Simulation summary

Calculations on La on Hf's site next to interstitial Cu in monoclinic HfO2 (P21/c) (charge -1, spin 1/2, about C1 symmetry, nucleus: Cu with 3 O at 1.94 to 2.23 Å and 4 Hf at 2.59 to 2.77 Å, part of the defect and with the most spin) with hybrid DFT (HSE06) (remark: not checked against measurements; this charge is never the stable one) yield a quadrupole coupling eQVzz/h of ⁶³Cu of -53.6 MHz and a field-gradient asymmetry η of 0.25.